First-principles data

compound  case  functional  remark  result
nitrogen-containing SiO2 on the (110) surface of silicon  Si atom (bonded to 1 O at 1.61 Å, 1 N at 1.78 Å and 2 Si at 2.32 to 2.40 Å; 1.8 Å from the defect's centre; 0.7 Å into the Si from the interface) at an N dangling bond (backed by two Si) (charge +1; 0.2 Å into the Si from the interface) in a stack  HSE06 ΔSCF  atoms' shifts narrowly missed their lab check; one small model of the interface; the defect has rebonded away from its first site; the frozen core made Si's shifts 12% too large in test molecules  Si 2p CLS vs. the same atom with the defect absent 1.41 eV
SiO2/4H-SiC (polar faces)  Si atom (bonded to 4 C at 1.70 to 1.90 Å; bonded to the added C; 4.0 Å into the 4H-SiC from the interface at the C face (000-1) of 4H-SiC) at interstitial C (charge -2; 5.9 Å into the 4H-SiC from the interface at the C face (000-1) of 4H-SiC) in a stack  r²SCAN ΔSCF on HSE06 geometries  atoms' shifts narrowly missed their lab check; one small model of the interface; includes a wider rearrangement of the stack; atoms move off their sites; the frozen core made Si's shifts 12% too large in test molecules  Si 2p core-level shift relative to the mean binding energy inside defect-free 4H-SiC -1.88 eV
Si  substitutional Sn, charge 0, atom: Si with 3 Si at 2.34 Å and 1 Sn at 2.53 Å, 2.5 Å from the defect  r²SCAN ΔSCF  such values missed their lab check; one k-point can split like atoms by about 0.3 eV; the frozen core may make Si's shifts 10 to 20% too large  Si 2p BE shift vs. pristine crystal -0.15 eV; Si 2p BE shift due to initial-state effects, relative to the perfect lattice -0.10 eV; screening contribution to the Si 2p binding-energy shift with respect to the pristine crystal -0.05 eV